Formula  Space group  Case  Theory  Remark  Result
CuZn<sub>2</sub>Ga  Pmm2  -  PET-OMAD-S (machine-learned potential)  -  heat of formation -0.03 eV per atom
rhombohedral barium bismuth oxide  -  biaxially strained by +1.5% in the (11-20) plane  PET-MAD-S 1.6 (machine-learned potential)  -  half-trace of the in-plane stress tensor (compression negative) 1.912 GPa
zircon lutetium vanadate  -  -1% uniaxial strain parallel to [110]  DFT (r2SCAN)  -  energy relative to the unstrained structure 0.323 meV atom⁻¹; longitudinal stress in uniaxial tension (+) or compression (−) -0.805 GPa
NaLi<sub>2</sub>Se<sub>9</sub>  Imm2  -  hybrid DFT (HSE06)  -  cell volume per atom 24.4 Å³/atom
K<sub>2</sub>NaBi  P6<sub>3</sub>/mmc  biaxially strained by -1% in the (0001) plane  hybrid DFT (HSE06)  without LO-TO splitting  ω<sub>max</sub>(Γ) 152 cm^-1
Ba<sub>3</sub>PbSn<sub>2</sub>O<sub>9</sub>  P-3m1  -  DFT (r2SCAN)  -  heat of formation -2.27 eV per atom
Mg2ScWS3O3  P1  -  PET-OMAD-S (machine-learned potential)  -  bulk modulus B 94 GPa
BeTe  F-43m  +0.75% shear strain between [110] and [001]  MACE-MPA-0+D3(BJ) (machine-learned potential)  -  lowest optical phonon frequency at Γ (imaginary shown as negative) 481.3 cm^-1
PtAuGa  P63/mmc  -  DFT (r2SCAN)  -  ρ 16.19 g/cm^3; mean distance to the closest neighbouring atom 2.635 angstrom; length of lattice vector a 4.408 angstrom; lattice parameter c 5.630 angstrom; average nearest-neighbor distance at the 3-coordinate Au site 2.545 angstrom
CaGeF6  R-3m  -  vdW-DF2  -  heat of formation -3.13 eV per atom
pyrochlore Sc2Si2O7  Fd-3m  -3% biaxial strain in the (111) plane, other dimensions held  MACE-MPA-0 (machine-learned potential)  -  energy relative to the unstrained structure 31.71 meV atom⁻¹; half-trace of the in-plane stress tensor (compression negative) -19.50 GPa
CdHgZn<sub>2</sub>Te<sub>4</sub>  Amm2  -  hybrid DFT (HSE06)  -  calculated min. direct gap 1.212 eV
KZrAsO<sub>5</sub>  C2/c  -  SevenNet-l3i5 (machine-learned potential)  -  heat of formation -2.21 eV per atom
Ni2LaSrSb2  P-3m1, trigonal  -  r2SCAN+rVV10  -  density of electronic states g(E) within roughly 0.2 eV on either side of the Fermi level 0.532 states/eV per atom
AgCuZnSnTe<sub>4</sub>  I-4  -  r2SCAN0  -  calculated min. direct gap 1.358 eV
Ga4Se3S5  P1  -  DFT (PBEsol)  doubtful  direction-averaged optical dielectric constant 8.621; orientationally averaged refractive index in the long-wavelength limit 2.936